(010)-oriented orthorhombic SrRhZn surface [No. 62], 9.0 Å film by optB88-vdW => density of electronic states g(E) within roughly 0.2 eV on either side of the Fermi level 0.440 states/eV per atom
(001)-oriented monoclinic Nb$_{2}$VC$_{2}$ surface [No. 12], 5.5 Å film by r²SCAN => surface energy σ 2.69 J m-2
monoclinic Al$_{6}$NP$_{4}$As [No. 6], neutral vacant Al site (site 2 of 6), 24-atom cell by r²SCAN => average outward movement of the atoms coordinating the defect site 0.062 Å, maximum displacement of a host atom from its unrelaxed position 0.653 Å
orthorhombic ruthenium monoboride [No. 71] by GAM => density of electronic states g(E) within roughly 0.2 eV on either side of the Fermi level 0.316 states/eV per atom, average band velocity magnitude at E$_{F}$ 5.931 10⁵ m/s
trigonal Ba$_{2}$H$_{3}$Br [No. 164], O replacing H (12-fold site), 16.7% O by r2SCAN+SOC => M$_{tot}$ per cell 0.956 Bohr magnetons, largest local spin magnetic moment μ$_{spin}$ 0.459 Bohr magnetons, maximum on-site orbital magnetic moment (absolute value) 0.018 Bohr magnetons
(100)-oriented orthorhombic Ir$_{3}$Co surface [No. 44], 6.7 Å film by r²SCAN (remark: doubtful) => workfunction 4.74 eV
WFe2Al [P4/mmm], (110) surface, 12.1 Å film by HSEsol => calculated E$_{gap}$ 0.00 eV
orthorhombic Sc$_{3}$ZnN [No. 63] by HSE06 => density of electronic states g(E) within roughly 0.2 eV on either side of the Fermi level 0.605 states/eV per atom
trigonal TaWS$_{2}$Se$_{2}$ [No. 156], neutral vacant Se site (next to 3 Ta), 24-atom cell by TM => density of electronic states g(E) within roughly 0.4 eV on either side of the Fermi level 0.203 states/eV per atom
NiAs-type SnCu, Sb replacing Sn, 1 in 16 by PBEsol => density of electronic states g(E) within roughly 0.4 eV on either side of the Fermi level 0.324 states/eV per atom
hexagonal VAl$_{5}$ [No. 182] by PBEsol => average volume per atom 15.0 Å^3/atom
orthorhombic HfZr$_{3}$P$_{3}$O [No. 71] by r²SCAN (remark: doubtful: the cell and its end members may not have kept one structure) => energy relative to the composition-weighted average of Zr$_{4}$P$_{3}$O and Hf$_{4}$P$_{3}$O in their Cmmm forms -5.250 meV atom⁻¹